Hf2Zr5MoC4N4 (Fmm2), close pair; DFT-r2SCAN; lattice constant a: 9.157 Å; lattice constant b: 13.02 Å; lattice constant c: 13.04 Å; shortest distance between the two Mo atoms: 2.952 Å